Calculated properties

| compound | case | theory | remark | minimum bond distance r_min(Si–Si) [Å] | maximum Si–Si bond length [Å] | bond length from surface Si to adsorbate Si [Å] |
|---|---|---|---|---|---|---|
| Si(100)(2×1) with 0.5 ML OH and 0.5 ML H paired on each dimer, with OH confined to one side of the row | surface Si atom (bonded to 3 Si, and to Si of the adsorbate; 1.5 Å below the adsorbate-free surface's top heavy atom) beside reacted SiH2 (turned into H3OSi (with OH from the slab, on Si)), at a coverage of 0.85/nm² | r2SCAN+rVV10 | the surface is metastable, as it has a lower form; other products may be lower | 2.36 | 2.41 | 2.34 |